Computed values

At the hybrid DFT (HSE06) level, SrLaCuTe3 (010) in P2_1/m (t_film = 6.6 Å) shows a valence band maximum below the vacuum level of 4.81 eV. At the DFT (r2SCAN) level, the (100) surface of Sr2AlGeAs in P21/m (14.6 Å film) shows a valence band maximum below the vacuum level of 3.14 eV. According to DFT (PBEsol), a sheet of LaPtI has a valence band maximum below the vacuum level of 5.11 eV. At the SG4 level, Ge5S2Se2Te (010) in Cm (t_film = 3.9 Å) shows a valence band maximum below the vacuum level of 4.74 eV. At the HSE06+D3 level, a sheet of VCl3 (vanadium trichloride) in P-31m (layer number N = 1) shows a valence band maximum below the vacuum level of 7.84 eV. At the hybrid DFT (HSE06) level, NaIrS2 (11-20) in P-3m1 (t_film = 9.1 Å) shows a valence band maximum below the vacuum level of 5.06 eV. According to MS-B86bl, the (100) facet of SrS3 (strontium trisulfide) in Aea2 (t_film = 6.7 Å) has a valence band maximum below the vacuum level of 4.74 eV. At the optB88-vdW level, SnGe2 (100) in Imma (8.4 Å slab, dangling bonds saturated with H) shows a valence band maximum below the vacuum level of 4.66 eV. At the HISS level, the (11-20) surface of Hg3ZnTe4 in R3m (11.3 Å film) shows a valence band maximum below the vacuum level of 5.61 eV. At the r²SCAN+SOC level, AlB3As4 (11-20) in R3m (t_film = 3.5 Å) shows a valence band maximum below the vacuum level of 5.74 eV. According to rMS-RPBEl, a (001) film of LiYbO2 (about 7 Å thick, with Y for the outermost Yb) (remark: 4f levels left out) has a valence band maximum below the vacuum level of 4.84 eV. At the hybrid DFT (HSE06) level, ordered Cd0.25Zn0.75S (010) in Pmn2_1 (t_film = 13.4 Å) shows a valence band maximum below the vacuum level of 6.33 eV.